We ran r2SCAN meta-GGA on V_O–2H complex near the interface of a-Al2O3 on a-SiO2 (0.6 Å into the amorphous Al2O3 from interface 1) (remark: one site in one model; not checked against measurements) and found that its EB (bound if positive) relative to 2 separate interstitial H atoms at 3.6 Å in a-SiO2, for EF = E_midgap(a-Al2O3) is 1.38 eV and its binding energy relative to 2 separated H interstitials 3.6 Å deep in amorphous SiO2 (positive for binding), with the Fermi level at the a-Al2O3 CBM is 0.93 eV.